Calculated properties

Q: What does optB88-vdW on rev-vdW-DF2 geometries give for an ordered monolayer of the carboxylic acid C12H24O2 (R-COOH → RCOO* + ½ H2, R = undecyl) on adsorbate-free Al(111) surface (molecular coverage 4.15 nm⁻², 2 per periodic cell) (remark: not checked against measurements; a thicker slab binds a little more weakly)?
A: The average reaction energy per adsorbate (uncoated surface and gas as reference, negative = favourable) is -3.12 eV.